Simulation summary

We ran DFT-HSE06 on AgMn2AlTe4 (C2) and found that its calculated least direct gap is 1.82 eV and its calculated band gap with spin-orbit coupling is 1.60 eV. We ran G0W0@r2SCAN+U on Rh4FeCu3O9 (P-6m2) (start: r²SCAN+U) and found that its band gap by G0W0 from r2SCAN+U is 1.35 eV, its least direct gap within one spin by G0W0 from r2SCAN+U is 1.36 eV, its splitting of the conduction edge between the spins by G0W0 from r2SCAN+U is 0.00 eV and its splitting of the valence edge between the spins by G0W0 from r2SCAN+U is 0.00 eV.